Q: What does HSE give for TlBrCl [I4_1, #80]?
A: The theoretical band gap is 2.61 eV.